With HSE06 on r²SCAN geometries, we obtain for a Ga atom (bonded to 4 O; 3.56 Å from the defect) at interstitial H (charge +1; as a hydroxyl; nearest metals In at 2.6 Å, In at 2.6 Å, In at 3.0 Å, Ga at 3.0 Å and Zn at 3.3 Å) in a-InGaZnO4 at a low density of 4.75 g/cm³ (remark: such values missed their lab check; a learned potential made the glass; the sign means little, as η is near 1) a nuclear quadrupole coupling constant C_Q of ⁷¹Ga of 15.9 MHz. Calculations on the aqueous etch step in which water breaks the Si-H bond of SiH(SiH3)2-H (cluster model for silicon) with the aid of HF (3 further explicit waters, etchant at 1 mol/L, associative path) with PBE0-D3(BJ)/SMD//B3LYP-D4 (remark: this method missed its lab check) yield a Gibbs free energy barrier at 25 °C (largest rise from the reactants or any preceding minimum) of 128.6 kJ mol⁻¹ and a common logarithm of the transition-state theory (TST) rate per bond per second in 1 molar etchant at 25 °C of -9.7.